Relaxed structures from a DFT study of interstitial O near the interface of SiO2 on GaN(1-100)

They can include metastable forms and reference structures, such as a clean host or a free molecule. Learned potentials proposed many of the starting structures, and made any amorphous part.

A periodic cell (Ga80H4N80O71Si35, charge +2, net moment 2 μB), relaxed in HSE06:
270
Lattice="12.7344 0 0 0 10.3688 0 -0.7418 0.9081 25.2844" pbc="T T T"
N 10.894 4.685 0.378
Ga 10.906 2.713 0.554
Ga 1.419 2.784 0.65
N 1.431 4.737 0.609
N 4.576 4.83 0.631
Ga 10.934 7.931 0.619
Ga 1.405 8.043 0.582
N 10.855 9.879 0.635
N 1.473 10.027 0.592
N 7.688 4.597 0.662
Ga 7.728 8.017 0.676
Ga 4.596 2.874 0.792
Ga 4.551 8.053 0.798
N 4.621 10.004 0.827
Ga 7.722 2.687 0.903
N 7.693 9.98 0.894
Ga 12.512 5.42 1.341
Ga 9.306 5.354 1.438
Ga 12.527 0.229 1.45
N 12.521 2.176 1.538
Ga 6.17 5.42 1.636
Ga 2.974 5.476 1.576
N 9.345 7.299 1.607
N 12.551 7.364 1.569
Ga 9.344 0.203 1.687
Ga 2.989 0.28 1.677
N 9.399 2.144 1.69
N 2.982 2.231 1.683
N 2.916 7.416 1.68
N 6.161 7.365 1.689
Ga 6.147 0.266 1.823
N 6.117 2.204 1.831
N 12.555 4.774 3.241
N 9.306 4.763 3.324
Ga 12.522 2.8 3.362
N 2.97 4.817 3.439
Ga 9.319 7.969 3.425
Ga 12.555 8.009 3.384
N 12.551 9.954 3.352
Ga 9.365 2.802 3.472
Ga 2.974 2.858 3.491
N 6.159 4.809 3.499
Ga 2.952 8.032 3.488
Ga 6.155 8.005 3.513
N 9.337 9.91 3.504
N 2.967 9.989 3.502
Ga 6.152 2.858 3.595
N 6.15 9.955 3.609
Ga 10.947 5.46 3.982
N 10.964 2.088 4.321
Ga 1.349 5.433 4.313
Ga 10.968 10.522 4.314
Ga 7.768 0.242 4.439
Ga 1.357 0.266 4.353
N 1.351 2.225 4.383
N 7.786 2.205 4.449
Ga 7.775 5.43 4.379
Ga 4.551 5.453 4.391
N 10.963 7.35 4.375
N 1.346 7.382 4.426
N 4.538 7.399 4.436
N 7.765 7.372 4.431
Ga 4.544 0.258 4.453
N 4.54 2.213 4.461
N 10.955 4.458 5.694
Ga 10.941 2.525 6.163
Ga 1.362 2.846 6.218
N 1.359 4.833 6.21
N 4.563 4.809 6.239
Ga 10.875 8.007 6.192
Ga 1.466 8.079 6.205
Ga 7.717 8.056 6.249
N 10.961 9.948 6.22
N 1.375 9.993 6.216
Ga 7.775 2.844 6.271
Ga 4.558 2.852 6.272
N 7.779 4.813 6.252
Ga 4.555 8.041 6.27
N 4.545 9.99 6.281
N 7.75 9.992 6.272
N 10.96 5.223 6.689
Ga 2.962 0.274 7.18
Ga 6.146 0.269 7.176
N -0.211 2.191 7.17
N 2.946 2.228 7.155
N 6.17 2.227 7.173
N 9.363 2.19 7.192
Ga 2.993 5.447 7.157
Ga 6.143 5.443 7.167
N 2.945 7.402 7.22
N 6.143 7.395 7.184
N 9.33 7.467 7.206
Ga -0.188 10.586 7.179
Ga 9.342 10.585 7.181
O -0.145 7.457 7.252
Ga 0.018 5.512 7.36
Ga 9.135 5.567 7.368
Ga -0.219 2.849 9.012
Ga 9.344 2.849 9.047
Ga 2.968 2.859 8.99
Ga 6.167 2.864 9.011
N 2.96 4.822 8.989
N 6.173 4.821 9.009
Ga 6.144 8.041 9.031
N -0.198 9.993 9.014
N 2.958 9.998 9.002
N 6.149 9.991 8.992
N 9.358 10.017 9.02
N -0.179 4.83 9.097
N 9.327 4.808 9.095
Ga 2.972 8.058 9.087
Ga 9.362 8.082 9.058
Ga -0.158 8.096 9.226
N 1.374 2.208 9.881
N 4.568 2.209 9.88
Ga 4.566 5.463 9.912
N 7.764 7.382 9.89
Ga 4.558 10.617 9.933
Ga 7.727 10.656 9.907
Ga 10.944 10.652 9.949
N 7.743 2.24 9.966
N 10.94 2.24 9.96
Ga 7.732 5.428 10.029
Ga 10.927 5.439 10.021
Ga 1.427 5.476 10.008
N 4.554 7.413 9.998
N 10.959 7.395 9.969
Ga 1.401 10.618 9.975
N 1.42 7.424 10.11
Ga 1.382 2.887 11.68
Ga 4.556 2.864 11.693
N 4.562 4.822 11.705
Ga 7.767 8.059 11.687
N 4.534 9.975 11.741
N 7.723 10.002 11.693
N 10.952 9.975 11.745
Ga 7.711 2.85 11.85
Ga 10.945 2.874 11.822
N 1.378 4.849 11.784
N 10.911 4.821 11.846
Ga 10.958 8.028 11.832
N 1.385 9.951 11.78
N 7.775 4.792 11.853
Ga 4.578 8.043 11.88
Ga 1.431 8.041 12.1
N 2.956 2.239 12.539
N -0.161 2.167 12.632
N 6.247 7.348 12.633
Ga 9.324 10.604 12.623
N 6.09 2.155 12.734
N 9.34 2.166 12.659
Ga 3.001 5.422 12.721
Ga 6.136 5.393 12.711
N 9.319 7.439 12.672
Ga -0.199 10.571 12.728
Ga 2.969 10.634 12.746
Ga 6.133 10.564 12.694
Ga -0.207 5.387 12.808
Ga 9.337 5.458 12.861
N -0.238 7.342 12.935
N 3.103 7.385 13.13
H 9.367 2.436 13.643
Si 2.901 2.857 14.197
O 2.902 4.44 14.201
O 5.961 4.407 14.214
O 6.092 9.548 14.202
O 9.158 9.79 14.207
H 2.884 10.268 14.219
Si 0.039 2.767 14.28
O -0.179 4.346 14.288
Si 6.369 7.981 14.285
Si 9.214 8.199 14.288
O -0.22 9.626 14.284
Si 5.755 2.834 14.355
O 9.453 5.029 14.613
Si 12.151 8.095 14.555
O 1.51 2.291 14.792
O 4.277 2.326 14.832
Si 3.637 7.499 14.93
O 7.827 7.614 14.907
O 5.209 7.081 14.955
O 10.605 7.771 14.953
O 11.643 1.926 15.057
O 6.688 2.141 15.429
O 3.704 8.934 15.704
O 0.162 7.395 15.783
O 2.843 6.462 15.863
Si 9.348 4.7 16.187
O 7.89 4.121 16.529
Si 11.357 2.283 16.609
O 10.372 3.528 16.604
Si 7.271 2.681 16.836
O 8.249 1.46 17.14
O 0.025 2.709 17.263
O 9.607 5.877 17.251
Si 3.895 9.175 17.318
O 10.772 1.014 17.404
Si 0.093 7.595 17.409
Si 2.779 6.421 17.5
O 0.394 9.171 17.599
O 2.787 10.301 17.665
O 1.24 6.593 17.953
O 3.624 7.716 17.977
O 5.283 9.633 18.03
O 6.281 2.916 18.065
Si 9.359 1.052 18.195
O 3.415 5.102 18.169
O 11.469 7.293 18.2
Si 1.434 9.999 18.501
Si 10.11 6.537 18.63
Si 0.425 2.512 18.815
O 9.031 9.997 18.793
O 0.814 0.978 19.081
O 1.625 3.487 19.116
O 8.927 7.496 19.154
O 9.408 2.205 19.328
Si 3.094 4.018 19.341
O 4.129 2.794 19.362
Si 5.711 2.546 19.519
Si 5.626 9.842 19.628
O 1.832 9.019 19.694
O 11.933 2.935 19.753
Si 8.548 8.89 19.844
O 6.02 1.015 19.877
O 10.428 5.582 19.92
O 6.94 8.983 20.064
Si 10.589 2.378 20.422
O 4.314 9.534 20.547
O 6.355 3.429 20.721
O 3.14 4.648 20.818
Si 2.912 8.761 20.841
O 3.277 7.21 20.903
O 10.901 0.904 20.971
O 8.152 5.32 21.144
O 5.469 5.84 21.224
O 9.423 9.091 21.211
Si 9.749 5.058 21.297
O 10.071 3.481 21.476
Si 6.673 4.791 21.514
Si 3.869 5.877 21.518
O 12.057 8.965 21.772
Si 10.716 9.894 21.78
O 2.064 9.125 22.16
O 10.331 5.749 22.682
Si 0.58 9.264 22.78
O 6.686 4.679 23.145
O 3.477 5.787 23.105
O 0.313 10.848 23.117
O 10.528 10.388 23.308
O 2.636 0.872 23.841
O 8.213 11.021 23.826
O 5.425 11.049 23.888
O 8.261 6.609 23.955
Si 9.869 6.452 24.06
O 5.618 6.834 24.128
Si 1.105 1.273 24.238
Si 6.879 5.856 24.213
O 0.54 8.407 24.151
Si 9.748 1.014 24.261
O 10.098 2.574 24.346
O 0.802 2.834 24.348
Si 4.03 6.617 24.355
O 10.45 7.895 24.366
Si 6.858 1.155 24.524
Si 4.033 1.288 24.491
O 4.079 2.879 24.549
O 3.453 8.085 24.539
H 7.039 8.72 24.452
O 6.946 2.726 24.636
H 0.763 5.966 24.924

A periodic cell (Ga80H4N80O71Si35, charge +2, net moment 2 μB), relaxed in HSE06:
270
Lattice="12.7344 0 0 0 10.3688 0 -0.7418 0.9081 25.2844" pbc="T T T"
N 10.908 4.717 0.394
Ga 10.916 2.747 0.572
N 1.441 4.761 0.608
N 4.593 4.847 0.627
Ga 10.945 7.959 0.618
Ga 1.417 8.068 0.574
N 10.862 9.909 0.641
N 1.478 10.052 0.591
Ga 1.425 2.808 0.659
N 7.718 4.623 0.687
Ga 7.739 8.038 0.669
Ga 4.608 2.892 0.792
Ga 4.565 8.071 0.788
N 4.632 10.023 0.822
Ga 7.738 2.712 0.928
N 7.707 10.003 0.899
Ga 12.529 5.449 1.349
Ga 12.534 0.266 1.453
Ga 9.335 5.379 1.481
N 12.525 2.212 1.56
Ga 6.183 5.44 1.635
Ga 2.992 5.496 1.564
N 9.353 7.326 1.604
N 12.567 7.397 1.562
Ga 9.353 0.242 1.694
Ga 2.999 0.297 1.672
N 2.992 2.247 1.679
N 9.417 2.185 1.723
N 2.929 7.436 1.669
N 6.171 7.384 1.683
Ga 6.156 0.281 1.823
N 6.125 2.219 1.834
N 12.573 4.808 3.251
Ga 12.526 2.837 3.389
N 2.996 4.829 3.418
N 9.373 4.802 3.405
Ga 9.319 8.021 3.41
Ga 12.577 8.07 3.365
N 12.552 10.013 3.356
Ga 9.381 2.838 3.514
Ga 2.986 2.872 3.486
N 6.176 4.817 3.489
Ga 2.966 8.044 3.48
Ga 6.163 8.014 3.51
N 2.973 10 3.496
N 9.344 9.961 3.511
Ga 6.158 2.867 3.599
N 6.155 9.963 3.607
Ga 11.011 5.574 4.012
Ga 10.971 0.204 4.34
Ga 1.369 0.287 4.35
Ga 1.388 5.446 4.299
N 10.971 7.466 4.317
Ga 7.767 0.247 4.447
N 1.364 2.241 4.378
N 10.972 2.174 4.406
Ga 7.78 5.436 4.388
Ga 4.568 5.454 4.386
N 1.354 7.398 4.412
N 4.548 7.401 4.43
N 7.777 7.377 4.418
Ga 4.549 0.262 4.451
N 4.545 2.216 4.459
N 7.788 2.209 4.457
N 11.383 5.217 5.937
Ga 1.373 2.838 6.213
N 1.452 4.815 6.178
N 4.564 4.795 6.227
N 7.688 4.781 6.241
Ga 7.731 8.01 6.246
Ga 10.887 8.008 6.164
Ga 1.48 8.084 6.191
N 10.95 9.948 6.229
N 1.376 9.995 6.208
Ga 10.877 2.517 6.274
Ga 4.551 2.84 6.273
Ga 7.739 2.814 6.283
Ga 4.563 8.035 6.265
N 7.739 9.945 6.27
N 4.54 9.979 6.275
N 10.524 4.453 6.447
Ga 2.962 0.262 7.18
N 9.285 2.103 7.235
N -0.209 2.178 7.163
N 2.943 2.21 7.157
N 6.145 2.192 7.183
Ga 3.019 5.439 7.154
Ga 6.113 5.426 7.177
Ga 0.063 5.504 7.245
O -0.142 7.447 7.225
N 2.951 7.395 7.213
N 6.145 7.376 7.184
N 9.375 7.356 7.172
Ga 9.315 10.535 7.195
Ga -0.189 10.577 7.174
Ga 6.139 10.607 7.179
Ga 9.083 5.457 7.335
Ga -0.232 2.836 8.992
Ga 2.958 2.841 8.988
Ga 6.15 2.834 9.019
N -0.22 4.827 8.982
N 2.951 4.804 8.981
N 6.154 4.792 9.015
Ga 6.137 8.016 9.031
Ga 9.362 8.016 9.033
N -0.207 9.97 9.004
N 2.949 9.981 9
N 6.137 9.963 8.995
N 9.344 9.952 9.023
Ga 9.311 2.807 9.063
N 9.3 4.769 9.087
Ga 2.966 8.041 9.081
Ga -0.167 8.07 9.203
N 1.356 2.195 9.87
N 4.551 2.186 9.887
N 10.929 2.21 9.945
Ga 4.55 5.44 9.917
N 7.758 7.348 9.88
Ga 4.547 10.595 9.935
Ga 7.717 10.618 9.909
Ga 10.932 10.617 9.936
N 7.718 2.203 9.985
Ga 7.714 5.397 10.03
Ga 10.911 5.412 9.98
Ga 1.393 5.456 9.959
N 4.544 7.391 9.994
N 10.958 7.363 9.956
Ga 1.388 10.601 9.965
N 1.408 7.401 10.09
Ga 4.542 2.84 11.699
Ga 1.364 2.866 11.668
N 1.352 4.829 11.74
N 4.548 4.798 11.707
Ga 7.761 8.032 11.677
N 10.941 9.949 11.734
N 4.523 9.953 11.743
N 7.71 9.973 11.695
Ga 10.932 2.847 11.806
N 10.902 4.795 11.811
Ga 10.95 8.002 11.817
N 1.374 9.93 11.769
Ga 7.693 2.822 11.863
N 7.761 4.764 11.856
Ga 4.568 8.021 11.876
Ga 1.419 8.019 12.083
N 2.935 2.218 12.533
N -0.178 2.143 12.623
N 6.24 7.324 12.625
Ga 9.315 10.576 12.617
N 6.073 2.13 12.75
N 9.331 2.14 12.657
Ga 2.976 5.403 12.697
Ga 6.121 5.37 12.714
N 9.314 7.413 12.66
Ga -0.211 10.547 12.716
Ga 6.122 10.54 12.697
Ga 2.954 10.612 12.742
Ga -0.223 5.367 12.78
Ga 9.333 5.433 12.847
N -0.247 7.32 12.921
N 3.09 7.363 13.118
H 9.37 2.407 13.641
Si 2.872 2.842 14.188
O 2.856 4.425 14.178
O 5.941 4.386 14.218
O 6.088 9.523 14.204
O 9.153 9.761 14.202
H 2.863 10.249 14.215
Si 0.018 2.75 14.267
O -0.192 4.33 14.261
Si 6.364 7.956 14.278
Si 9.21 8.171 14.278
O -0.231 9.605 14.272
Si 5.729 2.815 14.369
Si 12.145 8.072 14.542
O 9.481 5.025 14.603
O 1.485 2.27 14.785
O 4.244 2.319 14.833
O 5.201 7.056 14.943
Si 3.629 7.478 14.921
O 7.822 7.583 14.896
O 10.601 7.745 14.944
O 11.62 1.925 15.057
O 6.641 2.127 15.464
O 3.701 8.913 15.693
O 0.163 7.378 15.77
O 2.841 6.441 15.856
Si 9.357 4.703 16.179
O 7.895 4.115 16.484
Si 11.359 2.289 16.613
O 10.388 3.545 16.619
Si 7.269 2.691 16.841
O 8.253 1.473 17.141
O 0.038 2.701 17.256
O 9.585 5.879 17.253
Si 3.898 9.162 17.307
O 10.773 1.024 17.415
Si 0.095 7.581 17.396
Si 2.781 6.407 17.494
O 0.398 9.156 17.587
O 2.79 10.288 17.654
O 1.241 6.58 17.945
O 3.628 7.702 17.967
O 5.286 9.624 18.018
O 6.318 2.961 18.094
Si 9.359 1.068 18.203
O 3.419 5.091 18.163
O 11.47 7.282 18.183
Si 1.437 9.985 18.49
Si 10.108 6.54 18.627
Si 0.436 2.499 18.809
O 9.027 10.016 18.805
O 0.812 0.961 19.073
O 1.647 3.458 19.117
O 8.938 7.511 19.157
O 9.411 2.226 19.332
Si 3.105 4.017 19.345
O 4.157 2.807 19.384
Si 5.738 2.557 19.536
Si 5.633 9.847 19.614
O 11.946 2.936 19.745
O 1.839 9.002 19.682
O 6.043 1.018 19.854
O 10.432 5.593 19.922
Si 8.552 8.902 19.851
O 6.941 8.984 20.062
Si 10.599 2.392 20.42
O 4.316 9.557 20.532
O 6.379 3.415 20.758
O 3.132 4.67 20.813
Si 2.921 8.775 20.835
O 3.306 7.231 20.92
O 10.902 0.917 20.968
O 8.164 5.324 21.155
O 5.48 5.828 21.227
O 9.424 9.105 21.22
Si 9.763 5.071 21.305
O 10.095 3.496 21.481
Si 6.689 4.791 21.534
Si 3.881 5.884 21.52
O 12.061 8.988 21.775
Si 10.717 9.913 21.786
O 2.071 9.157 22.146
O 10.342 5.765 22.692
Si 0.59 9.291 22.774
O 3.497 5.792 23.108
O 0.322 10.876 23.114
O 6.708 4.696 23.165
O 10.536 10.419 23.312
O 2.643 0.903 23.842
O 8.223 11.053 23.826
O 5.44 11.082 23.889
O 8.277 6.636 23.964
Si 9.883 6.477 24.069
O 5.639 6.846 24.141
O 0.559 8.433 24.144
Si 1.11 1.3 24.238
Si 6.904 5.874 24.232
Si 9.757 1.046 24.267
O 10.105 2.607 24.363
O 0.798 2.859 24.354
Si 4.049 6.63 24.353
O 10.467 7.921 24.366
H 7.041 8.754 24.443
Si 6.871 1.184 24.532
Si 4.043 1.314 24.489
O 4.093 2.905 24.547
O 3.471 8.099 24.529
O 6.97 2.754 24.659
H 0.768 5.984 24.922

A periodic cell (Ga80H4N80O71Si35, charge +1, net moment 1 μB), relaxed in HSE06:
270
Lattice="12.7344 0 0 0 10.3688 0 -0.7418 0.9081 25.2844" pbc="T T T"
N 10.893 4.688 0.37
Ga 10.907 2.715 0.559
N 1.438 4.736 0.6
N 4.577 4.83 0.635
Ga 10.931 7.927 0.62
Ga 1.404 8.043 0.584
N 10.853 9.879 0.635
N 1.473 10.028 0.592
Ga 1.418 2.784 0.659
N 7.684 4.595 0.656
Ga 7.721 8.017 0.669
Ga 4.596 2.873 0.803
Ga 4.549 8.051 0.808
N 4.621 10.004 0.83
Ga 7.725 2.687 0.912
N 7.692 9.982 0.895
Ga 12.52 5.418 1.343
Ga 9.304 5.355 1.444
Ga 12.524 0.227 1.465
N 12.519 2.173 1.537
Ga 6.172 5.418 1.647
Ga 2.971 5.473 1.587
N 9.33 7.302 1.583
N 12.556 7.366 1.553
Ga 9.346 0.203 1.698
Ga 2.987 0.279 1.686
N 9.401 2.142 1.689
N 2.982 2.23 1.689
N 2.913 7.415 1.683
N 6.158 7.363 1.69
Ga 6.147 0.264 1.83
N 6.118 2.203 1.835
N 12.575 4.762 3.21
N 9.297 4.752 3.302
Ga 12.516 2.794 3.37
N 2.97 4.816 3.446
Ga 9.32 7.967 3.414
Ga 12.544 8.006 3.379
N 12.547 9.955 3.354
Ga 9.372 2.797 3.48
Ga 2.97 2.858 3.501
N 6.161 4.807 3.505
Ga 2.943 8.027 3.498
Ga 6.157 7.999 3.52
N 9.337 9.912 3.505
N 2.965 9.985 3.505
Ga 6.155 2.857 3.604
N 6.148 9.951 3.611
Ga 10.957 5.425 3.99
N 10.965 2.089 4.342
Ga 1.337 5.425 4.322
N 10.952 7.338 4.295
Ga 7.771 0.239 4.443
Ga 1.351 0.261 4.359
N 1.352 2.22 4.386
Ga 4.553 5.45 4.399
Ga 7.79 5.422 4.387
N 1.337 7.379 4.433
N 4.535 7.397 4.437
N 7.765 7.367 4.429
Ga 10.966 10.508 4.359
Ga 4.543 0.254 4.457
N 4.54 2.21 4.463
N 7.786 2.201 4.45
N 10.964 4.548 5.681
Ga 10.934 2.671 6.168
Ga 1.35 2.842 6.225
N 1.351 4.826 6.221
N 4.566 4.807 6.245
Ga 10.871 7.79 6.186
Ga 1.461 8.075 6.221
N 10.965 9.843 6.221
N 1.375 9.994 6.219
Ga 7.788 2.837 6.277
Ga 4.559 2.851 6.275
N 7.797 4.805 6.26
Ga 4.554 8.037 6.274
Ga 7.713 8.054 6.255
N 4.545 9.988 6.284
N 7.749 9.993 6.272
N 10.972 5.529 6.604
Ga 2.956 0.272 7.178
Ga 6.152 0.267 7.173
N 2.945 2.225 7.156
N 6.171 2.224 7.174
N 9.372 2.174 7.193
N 12.51 2.184 7.168
Ga 2.982 5.443 7.155
Ga 6.162 5.439 7.164
N 2.955 7.399 7.222
N 6.134 7.391 7.185
N 9.268 7.476 7.237
Ga 9.376 10.556 7.161
Ga 12.513 10.568 7.16
O -0.062 7.47 7.321
Ga -0.038 5.494 7.355
Ga 9.201 5.55 7.367
Ga -0.218 2.835 9.005
Ga 9.345 2.833 9.04
Ga 2.968 2.857 8.987
Ga 6.169 2.861 9.008
N 2.963 4.819 8.992
N 6.175 4.816 9.012
Ga 6.148 8.034 9.028
N -0.198 9.995 9.017
N 2.959 9.992 9.003
N 6.15 9.985 8.994
N 9.358 10.017 9.023
N -0.174 4.81 9.108
N 9.326 4.787 9.108
Ga 2.973 8.05 9.085
Ga 9.354 8.081 9.057
Ga -0.15 8.092 9.213
N 1.378 2.202 9.883
N 4.569 2.205 9.88
Ga 4.568 5.46 9.906
N 7.758 7.377 9.905
Ga 4.559 10.612 9.927
Ga 10.946 10.645 9.944
Ga 7.731 10.651 9.901
N 7.74 2.232 9.97
N 10.941 2.231 9.965
Ga 7.739 5.422 10.021
Ga 10.93 5.427 10.009
Ga 1.423 5.47 10.002
N 4.556 7.41 10.002
N 10.962 7.388 9.967
Ga 1.398 10.613 9.967
N 1.426 7.42 10.125
Ga 1.383 2.885 11.673
Ga 4.556 2.862 11.687
N 4.564 4.82 11.705
Ga 7.765 8.056 11.688
N 4.535 9.973 11.742
N 7.722 9.999 11.694
N 10.953 9.969 11.746
Ga 7.713 2.847 11.842
Ga 10.945 2.871 11.814
N 1.381 4.846 11.786
N 10.912 4.818 11.849
Ga 10.958 8.021 11.819
N 1.387 9.949 11.781
N 7.775 4.788 11.856
Ga 4.58 8.04 11.876
Ga 1.432 8.036 12.085
N 2.957 2.239 12.54
N -0.159 2.165 12.633
N 6.246 7.346 12.642
Ga 9.326 10.599 12.617
N 6.09 2.154 12.735
N 9.341 2.163 12.658
Ga 3.003 5.418 12.717
Ga 6.138 5.39 12.707
N 9.32 7.437 12.675
Ga -0.199 10.566 12.721
Ga 2.969 10.631 12.74
Ga 6.134 10.562 12.69
Ga -0.206 5.384 12.802
Ga 9.339 5.454 12.854
N -0.237 7.339 12.935
N 3.107 7.382 13.135
H 9.366 2.433 13.642
Si 2.903 2.856 14.194
O 2.907 4.44 14.203
O 5.959 4.408 14.217
O 6.094 9.551 14.206
O 9.162 9.789 14.208
H 2.887 10.276 14.216
Si 0.042 2.767 14.274
Si 5.753 2.835 14.35
O -0.177 4.346 14.289
Si 6.371 7.983 14.288
Si 9.217 8.198 14.284
O -0.22 9.627 14.285
Si 12.151 8.094 14.546
O 9.45 5.032 14.614
O 1.512 2.294 14.796
O 4.278 2.326 14.836
Si 3.638 7.498 14.923
O 7.83 7.618 14.912
O 5.213 7.089 14.971
O 10.606 7.772 14.957
O 11.647 1.93 15.06
O 6.69 2.146 15.428
O 3.694 8.933 15.703
O 0.163 7.397 15.78
O 2.846 6.462 15.863
Si 9.347 4.705 16.185
O 7.89 4.128 16.538
Si 11.357 2.289 16.607
O 10.371 3.533 16.608
Si 7.266 2.688 16.833
O 8.242 1.467 17.146
O 0.023 2.714 17.269
O 9.607 5.881 17.251
Si 3.894 9.175 17.313
O 10.769 1.021 17.404
Si 0.093 7.598 17.402
Si 2.781 6.424 17.498
O 0.394 9.174 17.598
O 2.79 10.303 17.667
O 1.241 6.597 17.951
O 3.625 7.717 17.978
O 5.284 9.633 18.023
O 6.27 2.922 18.059
Si 9.358 1.062 18.195
O 3.414 5.105 18.172
O 11.472 7.296 18.199
Si 1.436 10 18.5
Si 10.111 6.542 18.628
Si 0.424 2.512 18.819
O 9.031 10.008 18.796
O 0.815 0.978 19.082
O 1.625 3.487 19.118
O 8.93 7.505 19.149
O 9.409 2.217 19.326
Si 3.091 4.025 19.346
O 4.128 2.801 19.371
Si 5.71 2.551 19.516
Si 5.626 9.845 19.621
O 1.833 9.016 19.69
O 11.936 2.937 19.761
Si 8.551 8.897 19.844
O 6.02 1.019 19.867
O 10.427 5.588 19.919
O 6.941 8.988 20.059
Si 10.587 2.384 20.425
O 4.314 9.54 20.539
O 6.361 3.43 20.715
O 3.128 4.658 20.821
Si 2.912 8.766 20.841
O 3.282 7.217 20.908
O 10.894 0.907 20.965
O 8.149 5.325 21.133
O 5.463 5.834 21.221
O 9.424 9.094 21.21
Si 9.746 5.067 21.298
O 10.068 3.488 21.474
Si 6.672 4.792 21.514
Si 3.865 5.881 21.527
O 12.06 8.977 21.769
Si 10.715 9.901 21.785
O 2.065 9.139 22.153
O 10.328 5.758 22.677
Si 0.582 9.277 22.781
O 6.689 4.675 23.139
O 3.468 5.79 23.109
O 0.315 10.86 23.115
O 10.526 10.4 23.306
O 2.636 0.875 23.842
O 8.21 11.026 23.826
O 8.255 6.605 23.941
O 5.423 11.058 23.887
Si 9.864 6.455 24.063
O 5.614 6.824 24.111
O 0.546 8.416 24.145
Si 1.105 1.277 24.247
Si 6.877 5.851 24.215
Si 9.745 1.019 24.27
O 10.094 2.579 24.344
O 0.806 2.838 24.35
Si 4.029 6.616 24.364
O 10.438 7.904 24.352
H 6.995 8.733 24.44
Si 6.856 1.159 24.531
Si 4.031 1.291 24.499
O 3.458 8.086 24.54
O 6.941 2.73 24.639
O 4.073 2.882 24.554
H 0.78 5.959 24.915
